Simulation summary

Q: What does r2SCAN on r2SCAN+rVV10 geometries give for intact adsorbed MgCp2 on clean Mo(110) surface (θ = 0.89 nm⁻²) (remark: partly dissociated, with a bond stretched by over 18%)?
A: The work function (WF) of the surface with the adsorbed species is 3.50 eV.

Q: What does r2SCAN on r2SCAN+rVV10 geometries give for intact adsorbed ClF3 on Ru(0001), with a quarter layer of O in hcp hollows (2×2) (coverage 0.99 per nm²) (remark: partly dissociated, with a bond stretched by over 18%; at best metastable, as a reacted form is lower)?
A: The work function (WF) of the surface with the adsorbed species is 5.66 eV.